Computed values

| formula | symmetry | method | result |
|---|---|---|---|
| TiP2O6F2 | P-3 | HSE06+BSE | electron–hole binding energy of the lowest direct excitonic state 1.595 eV; photon energy of the first optically allowed exciton resonance 3.610 eV; BSE refractive index at 589 nm 1.884 |
| C14H24Ge2 | C2/m | HSE06+BSE | electron–hole binding energy of the lowest direct excitonic state 2.415 eV; BSE refractive index at 589 nm 1.748 |
| magnesium pyroarsenate | P-1 | HSE06+BSE | electron–hole binding energy of the lowest direct excitonic state 1.144 eV; photon energy of the first optically allowed exciton resonance 4.015 eV; BSE refractive index at 589 nm 1.815 |
| K3TeO4F | P-43m | HSE06+BSE | electron–hole binding energy of the lowest direct excitonic state 2.704 eV; photon energy of the first optically allowed exciton resonance 3.527 eV |